First-principles data

We ran GGA-PBE on Zn₂SO (space group P4̄m2) and found that its modulus of rigidity (Hill average) is 35.41 GPa, its VRH Young's modulus is 94.25 GPa, its mixing energy relative to ZnO and ZnS in the F4̄3m structure is 96.69 meV/atom, its Poisson's ratio (Voigt–Reuss–Hill average) is 0.331, its polycrystalline longitudinal sound velocity is 5.471 km/s and its transverse acoustic velocity vT in polycrystalline form is 2.751 km/s.

We ran GGA-PBEsol on Tl₃AsS₃ (space group R3m) and found that its electron effective mass is 0.31 m0.